DFT results

compound & symmetry & system & method & remark & result \\
\hline
W substituting for Ni at the Σ5 (210)[001] symmetric tilt grain boundary in CsCl-type NiAl & - & substituting for Ni 0.3 Å from the boundary plane, one solute atom per 0.73 nm² & r2SCAN & not checked against measurements & segregation energy from a substitutional site in bulk NiAl (negative if bound) -0.23 eV \\
amorphous Si2N2O with 1.7 NH2, 3.4 OH and 3.4 NH per nm² & - & etch step (*NH)2(*O)SiF + HF(g) + HF(g) → (*NH)(*O)SiF2 + *NH2 + HF(g) (HF breaking the Si-N back bond, with a second HF as the proton's relay), at the Si that starts bonded to F at 1.59, O at 1.64, N at 1.69 and N at 1.71 Å, whose 1.71 Å bond breaks, 1.18 nm² cell & r2SCAN+rVV10 & one patch of a glass that a learned potential made; one site of one small amorphous model; the saddle covers only a later part of the step; the saddle covers only part of the step; the surface is metastable, as it has a lower form & zero-point correction to the transition-state energy (relative to the separated reactants) 0.18 eV \\
a-InGaZnO (In:Ga:Zn = 2:1:3) & - & O atom (bonded to 2 In and 1 Ga; 1.63 Å from the defect) at interstitial H (charge +1; as a hydroxyl; nearest metals In at 2.5 Å, In at 2.6 Å, Ga at 2.6 Å, Zn at 2.7 Å and In at 2.7 Å) & r2SCAN & not checked against measurements; a learned potential made the glass; without the cell's charged background, about 0.2 eV higher per unit of positive charge; with the core hole its sign may differ & initial-state O 1s binding-energy shift (relative to its element's mean in the defect-free film) 0.00 eV; initial-state O 1s binding-energy shift (relative to the same atom without the defect) 0.38 eV \\
gas-phase dissociative ionization of the TiCl4–pyridine complex to the pyridine radical cation, neutral TiCl4 and 2 electrons & - & py: pyridine & B2GP-PLYP-D3(BJ)//ωB97X-D3(BJ) & not checked against measurements & thermochemical threshold energy at 0 K 9.86 eV \\
monoclinic Ga2O3 & - & Al_Ga-Ca_Ga associate, charge +1, spin 1, on the Ga site with 6 O at a mean 2.00 Å and the Ga site with 6 O at a mean 2.00 Å, about C1 symmetry, nucleus: Ga with 4 O at 1.80 to 1.92 Å, 3.86 Å from the atom with the most spin & r2SCAN on HSE06 geometries & - & quadrupole coupling eQVzz/h of ⁶⁹Ga 33.4 MHz; net spin on the atom (in its Voronoi cell) -0.006 electrons \\
Si–O scission of SiF-O by HF in water, at a corner of a Si6O9 prism on the edge connecting its two triangles, the other corners carrying H, as a cluster model for SiO2 & - & 3 further explicit waters, etchant at 1 mol/L, associative path & LC-ωPBE-D3(BJ)/SMD//B3LYP-D4 & this method missed its lab check & Gibbs energy of the reactant complex relative to the separated reactants (25 °C) 26.7 kJ/mol; Gibbs energy of the first transition state relative to the separated reactants (Si-F forms and H transfer, 25 °C) 47.7 kJ/mol; Gibbs energy of the first intermediate relative to the separated reactants (adduct, 25 °C) 29.9 kJ/mol; Gibbs energy of the second transition state relative to the separated reactants (Si-O forms, 25 °C) 51.0 kJ/mol; Gibbs energy of the second intermediate relative to the separated reactants (adduct, 25 °C) 49.4 kJ/mol; Gibbs energy of the third intermediate relative to the separated reactants (adduct, 25 °C) 42.0 kJ/mol \\
[Mg(SO4)(OH)(H2O)4]⁻ in aqueous solution & - & octahedral, singlet, ligand bound by 1 sulfuryl O; ligand, in any protonation state: sulfate & ωB97M-V/SMD//B3LYP-D4 with no outer waters & - & intrinsic atomic orbital charge on Mg 1.65 e; intrinsic atomic orbital charge on the SO4 ligand -1.75 e; mean intrinsic atomic orbital charge per water ligand -0.01 e; intrinsic atomic orbital charge on the hydroxide ligand -0.84 e; intrinsic atomic orbital charge on the most positive H 0.429 e \\
4H-SiC & - & Ga_Si-Ti_Si associate, 4H polytype, charge -1, on the Si site with 4 C at 1.89 to 1.90 Å and the Si site with 4 C at 1.88 to 1.89 Å & r2SCAN & - & Bader charge of C (one atom 4.4 Å from the defect's centre) -2.76 e; Bader charge of Si (one atom 4.6 Å from the defect's centre) 2.77 e \\
Ge–O bond scission in Ge(OGeH3)(OH)2-OGeH3, a molecular model of GeO2, via acidic hydrolysis with H3O⁺ in water & - & 3 further explicit waters, etchant at 1 mol/L, associative path & r2SCAN-D4/SMD//B3LYP-D4 & this method missed its lab check; the change with temperature is unreliable; probably too high, as the hydronium must stay beside the bond & log10 of the Eyring rate per bond in s⁻¹ (80 °C, 1 mol/L of etchant) 4.8; log10 of the Eyring rate per bond in s⁻¹ (160 °C, 1 mol/L of etchant) 4.2 \\
α-Al2O3 & R-3c & Re on Al's site, charge +2, spin 1, about C1 symmetry, nucleus: Re with 6 O at 1.88 to 2.00 Å, part of the defect and with the most spin & HSE06 & transition-metal guests' couplings missed their lab check; the orbital term is left out, and may be large & axial ¹⁸⁷Re hyperfine coupling b (A∥ = a + 2b) 112 MHz \\
cubic BAs & F-43m & Ni on B's site, in its lowest form at each charge & DD-r2SCAN & not checked against measurements & relaxation volume (charge -1, Fermi level at the valence band top) 10.8 Å³; relaxation volume (charge -1, Fermi level at the conduction band bottom) 11.8 Å³; slope of the formation energy with tensile biaxial strain in the (001) plane (charge -1, Fermi level at the valence band top, minimum over orientations) -189 meV/%; slope of the formation energy with tensile biaxial strain in the (001) plane (charge -1, Fermi level at the valence band top, maximum over orientations) -130 meV/%; slope of the formation energy with tensile strain under uniaxial stress along [110] (charge -1, Fermi level at the valence band top, minimum over orientations) -141 meV/%; slope of the formation energy with tensile strain under uniaxial stress along [110] (charge -1, Fermi level at the valence band top, maximum over orientations) -45 meV/% \\
a-GaZnO (Ga:Zn = 5:1) & - & O atom (neighbours Ga at 1.80 Å (which has 4 O), Ga at 1.87 Å (4 O), Ga at 2.17 Å (5 O)), defect-free, quenched sample 5, 1 eV broadening, energy scale calibrated to ZnO's measured peak & LAK with a full core hole on r2SCAN geometries & not checked against measurements; a learned potential made the glass & peak cross-section of the O K-edge absorption (1st of 4 peaks) 1.11 Mb; peak cross-section of the O K-edge absorption (2nd of 4 peaks) 0.75 Mb; peak cross-section of the O K-edge absorption (3rd of 4 peaks) 0.80 Mb; peak cross-section of the O K-edge absorption (4th of 4 peaks) 0.43 Mb \\